[ωB97M-V/C-PCM//B3LYP-D4] HfO2 etching by aqueous HF2⁻ plus NH4⁺ (cluster Hf(OH)3-OHf(OH)3, Hf-O bond broken), 3 extra explicit H2O, [preassociated etchant] = 1 M, via initial coordination of the entering group to the metal (remark: this method missed its lab check; includes the metal's uptake of water; the metal may hold too few waters; forms with a further bridge, which can be much lower, were left out): Gibbs energy of the reactant complex relative to the separated reactants (25 °C) = -126.1 kJ/mol, Gibbs energy of the first intermediate relative to the separated reactants (with the bond whole and a new group other than water on the metal, 25 °C) = -222.2 kJ/mol, Gibbs energy of the second transition state relative to the separated reactants (Hf-F forms, 25 °C) = -178.9 kJ/mol, Gibbs energy of the second intermediate relative to the separated reactants (with the bond whole and a new group other than water on the metal, 25 °C) = -235.3 kJ/mol, Gibbs energy of the third transition state relative to the separated reactants (Hf-O breaks, 25 °C) = -184.7 kJ/mol, Gibbs energy of the product complex relative to the separated reactants (25 °C) = -219.8 kJ/mol
[r2SCAN-D4/SMD//B3LYP-D4] F⁻-induced rupture of the Si–Si bond in the model silicon cluster SiH2(OH)-SiH3 in water with NH4⁺ present, with 3 extra water molecules treated explicitly, 1 mol L⁻¹ preassembled etchant, via an associative pathway (remark: this method missed its lab check): Gibbs energy of the reactant complex relative to the separated reactants (25 °C) = 14.0 kJ/mol, Gibbs energy of the first transition state relative to the separated reactants (Si-F forms, 25 °C) = 40.3 kJ/mol, Gibbs energy of the first intermediate relative to the separated reactants (adduct, 25 °C) = 30.9 kJ/mol, Gibbs energy of the second transition state relative to the separated reactants (Si-Si breaks, 25 °C) = 57.0 kJ/mol, Gibbs energy of the second intermediate relative to the separated reactants (with the bond broken and a new group on the center, 25 °C) = 40.0 kJ/mol, Gibbs energy of the product complex relative to the separated reactants (25 °C) = -80.2 kJ/mol
[ωB97M-V/SMD//B3LYP-D4] the aqueous oxidation of the Ge-Ge bond of GeH(GeH3)(OH)-GeH3 (a cluster model of germanium) by peracetic acid with HF, 3 further explicit waters, etchant at 1 mol/L, its parts already together, multistep oxidation (remark: this method missed its lab check): Gibbs energy of the reactant complex relative to the separated reactants (25 °C) = 17.2 kJ/mol, Gibbs energy of the intermediate relative to the separated reactants (adduct, 25 °C) = 23.6 kJ/mol, Gibbs energy of the product complex relative to the separated reactants (25 °C) = -373.9 kJ/mol
[PBE0-D3(BJ)/SMD//B3LYP-D4] aqueous HF etching of the Si–O bond in Si(C(CH3)3)(OH)2-OSiH3 together with H3O⁺, a cluster model of a low-κ film or silane monolayer, with 3 extra water molecules treated explicitly, 1 mol L⁻¹ preassembled etchant, via an associative pathway (remark: this method missed its lab check): Gibbs energy of the reactant complex relative to the separated reactants (25 °C) = 18.1 kJ/mol, Gibbs energy of the first transition state relative to the separated reactants (Si-F forms and 3 H transfers, 25 °C) = 79.0 kJ/mol, Gibbs energy of the first intermediate relative to the separated reactants (adduct, 25 °C) = 43.6 kJ/mol, Gibbs energy of the second transition state relative to the separated reactants (H transfer, 25 °C) = 72.8 kJ/mol, Gibbs energy of the second intermediate relative to the separated reactants (adduct, 25 °C) = 66.6 kJ/mol, Gibbs energy of the third intermediate relative to the separated reactants (adduct, 25 °C) = 59.3 kJ/mol
[LC-ωPBE-D3(BJ)/SMD//B3LYP-D4] splitting of the Sn–N bond of Sn(OH)3-NHSn(OH)3 (a molecular model of the oxidised surface of tin nitride) on reaction with H3PO4 in water, 3 extra explicit H2O, [etchant] = 1 M, incoming ligand coordinates to the metal first (remark: this method missed its lab check; includes the metal's uptake of water; the metal may hold too few waters; forms with a further bridge, which can be much lower, were left out): Gibbs energy of the reactant complex relative to the separated reactants (25 °C) = -106.7 kJ/mol, Gibbs energy of the first transition state relative to the separated reactants (Sn-O forms and H transfer, 25 °C) = -99.3 kJ/mol, Gibbs energy of the product complex relative to the separated reactants (25 °C) = -147.4 kJ/mol
[LC-ωPBE-D3(BJ)/SMD//B3LYP-D4] rupture of the silicon–carbon bond of the low-k organosilicate model compound Si(OH)3-CH3 by HF in an aqueous medium, 6 additional explicit water molecules, 1 M etchant, associative mechanism (remark: this method missed its lab check): Gibbs energy of the reactant complex relative to the separated reactants (25 °C) = 22.8 kJ/mol, Gibbs energy of the first transition state relative to the separated reactants (Si-F forms and H transfer, 25 °C) = 72.9 kJ/mol, Gibbs energy of the intermediate relative to the separated reactants (adduct, 25 °C) = 41.1 kJ/mol, Gibbs energy of the second transition state relative to the separated reactants (Si-C breaks and 3 H transfers, 25 °C) = 174.3 kJ/mol, Gibbs energy of the product complex relative to the separated reactants (25 °C) = -74.6 kJ/mol
[PBE0-D3(BJ)/SMD//B3LYP-D4] Al–As bond cleavage in AlCl2(H2O)-AsH2 (a cluster model of AlAs) by H3PO4 in aqueous solution, 3 extra explicit H2O, [etchant] = 1 M, incoming ligand coordinates to the metal first (remark: this method missed its lab check; includes the metal's uptake of water; the metal may hold too few waters): Gibbs energy of the reactant complex relative to the separated reactants (25 °C) = -13.7 kJ/mol, Gibbs energy of the first transition state relative to the separated reactants (H transfer, 25 °C) = 11.5 kJ/mol, Gibbs energy of the first intermediate relative to the separated reactants (with the bond whole and no new group other than water on the metal, 25 °C) = -60.8 kJ/mol, Gibbs energy of the second transition state relative to the separated reactants (Al-O forms, 25 °C) = -11.1 kJ/mol, Gibbs energy of the second intermediate relative to the separated reactants (with the bond whole and a new group other than water on the metal, 25 °C) = -78.8 kJ/mol, Gibbs energy of the third transition state relative to the separated reactants (Al-As breaks, 25 °C) = -73.6 kJ/mol
[LC-ωPBE-D3(BJ)/SMD//B3LYP-D4] the aqueous oxidation of the Ga-P bond of Ga(OH)2(H2O)-PH2 (a cluster model of GaP) by H2O2, 6 further explicit waters, etchant at 1 mol/L, multistep oxidation (remark: this method missed its lab check; includes the metal's uptake of water; the metal may hold too few waters): Gibbs energy of the reactant complex relative to the separated reactants (25 °C) = -6.8 kJ/mol, Gibbs energy of the first transition state relative to the separated reactants (Ga-O forms, 25 °C) = 44.8 kJ/mol, Gibbs energy of the first intermediate relative to the separated reactants (with the bond whole and a new group other than water on the metal, 25 °C) = -5.8 kJ/mol, Gibbs energy of the second transition state relative to the separated reactants (H transfer, 25 °C) = 50.4 kJ/mol, Gibbs energy of the second intermediate relative to the separated reactants (with the bond whole and a new group other than water on the metal, 25 °C) = 8.7 kJ/mol, Gibbs energy of the third transition state relative to the separated reactants (P-O forms, Ga-P breaks, O-O breaks and H transfer, 25 °C) = 109.2 kJ/mol